Calculated properties

Task: estimate the rVV10 result for Y2H2SeS3 [Pm].
Answer: electron effective mass 1.05 electron masses